[PET-OMat-S (machine-learned potential)] ordered Ge1.5Si1.5N4 (R3), neutral vacant germanium site (Va_{Ge}), 28-atom cell, μ_i = μ_i(pure element): defect formation enthalpy ΔH_f = 7.8 eV
[DFT-PBEsol] ordered Cd0.5Zn0.5O (R3m), neutral vacant zinc site (Va_{Zn}), 28-atom cell, μ_i = μ_i(pure element): defect formation enthalpy ΔH_f = 5.4 eV